Crystal  Symmetry  System  Method  Remark  Result
SrAl$_{4}$  I4/mmm, #139  -  MACE-MPA-0 (machine-learned potential)  -  cell volume per atom 22.1 A^3/atom
Ga$_{3}$BP$_{3}$Sb  P3m1, #156  neutral P-on-Ga antisite defect (site 2 of 3), 32-atom supercell, referenced to the pure elements  GGA-PBE  doubtful: it includes the strain energy of another functional's geometry  ΔE$_{f}$ 2.14 eV
GaAlO3  R3c  In substituting for Ga, 1 in 8  GGA-PBE  doubtful: it includes the strain energy of another functional's geometry  substitution energy E$_{sub}$ 1.14 eV
ordered Si$_{0.75}$Ge$_{0.25}$  Imm2, #44  (010) face, 19.3 Å slab, dangling bonds saturated with H  HSE06@PBE  -  computed E$_{g}$ 1.04 eV
HfSiO4  Cmmm  (010) surface, 13.0 Å film  revTPSS  doubtful: it includes the strain energy of another functional's geometry  surface energy γ 1.27 J/m²
orthorhombic NiGe  Pnma, #62  (001) face, slab thickness = 11.5 Å  RPBE  -  work function 4.12 eV
Y$_{2}$PBr$_{3}$  P4/mmm, #123  -  GGA-PBEsol  -  volumetric mass density 4.315 g/cm3; mean nearest-neighbor separation 2.772 angstrom; unit-cell edge length a 5.591 angstrom; unit-cell edge length c 5.522 angstrom; average distance d$_{avg}$ from Br to the 2 nearest atoms 2.772 angstrom
WSTe  P3m1  neutral Te interstitial, 36-atom cell, from the pure elements  GGA-PBE  doubtful: it includes the strain energy of another functional's geometry  ΔE$_{f}$ 3.36 eV